Au4Ag5InSn2 (P3m1), Zn substituting for Sn (site 1 of 2), 1 in 8
functional: r²SCAN
unit-cell parameter a: 3.059 Å
c: 28.20 Å
⟨d⟩ from the doped site to its 12 NNs: 2.969 Å
relative variation of the volume per atom: -1.372 %

GaAl3As2Sb2 (R3m, rhombohedral)
functional: r²SCAN
unit-cell parameter a: 4.196 Å
c: 41.12 Å

ordered ScSe0.25S0.75 (P63/mmc, hexagonal)
functional: r²SCAN
unit-cell parameter a: 3.701 Å
c: 24.70 Å

CdHg2Zn3S6 (P3m1, trigonal), Ga at the Zn position (Ga_{Zn}) (site 2 of 3), substitution level 1/9
functional: r²SCAN
unit-cell parameter a: 3.991 Å
c: 19.95 Å
⟨d⟩ from the doped site to its 4 NNs: 2.363 Å
relative variation of the volume per atom: 1.447 %

Sc3Pd2In3 (P-62m), Pb substituting for In, 1 in 9
functional: r²SCAN
unit-cell parameter a: 7.463 Å
c: 3.372 Å
⟨d⟩ from the doped site to its 12 NNs: 3.164 Å
relative variation of the volume per atom: 0.560 %

Pt9InSn2 (P4/mmm, tetragonal), Ir at the Pt position (Ir_{Pt}) (site 3 of 4), substitution level 1/36
functional: r²SCAN
unit-cell parameter a: 4.016 Å
c: 12.07 Å
⟨d⟩ from the doped site to its 12 NNs: 2.827 Å
relative variation of the volume per atom: -0.174 %

FrLiPo (P4/nmm, tetragonal)
functional: HSE
unit-cell parameter a: 5.212 Å
c: 8.654 Å
mass per unit volume: 6.200 g/cc
mean nearest-neighbour distance: 3.299 Å
min. internuclear distance: 2.995 Å

Sr2Ca2In2N (I41/amd)
functional: r²SCAN
unit-cell parameter a: 5.193 Å
c: 28.57 Å
mass per unit volume: 4.301 g/cc
mean nearest-neighbour distance: 2.664 Å
min. internuclear distance: 2.345 Å

Hf4RhAu (P4/mmm), Y substituting for Hf (13-fold site), 1 in 16
functional: r²SCAN
unit-cell parameter a: 3.249 Å
c: 11.21 Å
⟨d⟩ from the doped site to its 13 NNs: 3.115 Å
relative variation of the volume per atom: 1.296 %

Ta3NiS6 (P6322, hexagonal)
functional: r²SCAN
unit-cell parameter a: 5.770 Å
c: 12.01 Å
measured: a = 5.737, c = 11.942 Å (ordered 2s-NbS2 superstructure, X-ray powder diffraction)

Ba2PdAg3Sb4 (P-4m2), Pb substituting for Ag (4-fold site), 1 in 12
functional: r²SCAN
unit-cell parameter a: 4.892 Å
c: 11.30 Å
⟨d⟩ from the doped site to its 4 NNs: 2.982 Å
relative variation of the volume per atom: 1.511 %

MnRuFeGa (R3m, rhombohedral), Zn at the Ga position (Zn_{Ga}), substitution level 1/8
functional: GGA-PBEsol
unit-cell parameter a: 4.086 Å
c: 9.986 Å
⟨d⟩ from the doped site to its 8 NNs: 2.508 Å
relative variation of the volume per atom: -0.147 %